r2SCAN meta-GGA predicts that an O-for-N substitution at a dangling-bond N back-bonded to two Si, near the Si3N4/GaN interface on the polar faces (Si3N4/GaN interface #1 (Ga-polar, (0001)), 2.7 Å on the amorphous Si3N4 side) (remark: one site in one model; not checked against measurements) has a passivation reaction energy (negative if exothermic) exchanging atoms with O2 molecules and N2 molecules (Fermi level at mid-gap of GaN) of -4.49 eV.

r2SCAN meta-GGA predicts that O on the N site of a two-Si-coordinated N dangling bond near the Si2N2O/Si(001) interface (at a depth of 0.4 Å in amorphous Si2N2O from interface 1) (remark: one site in one model; the defect moves or rebonds away from this site; not checked against measurements) has a passivation reaction energy (negative if exothermic) exchanging atoms with O2 molecules and N2 molecules (Fermi level at mid-gap of Si) of -3.16 eV.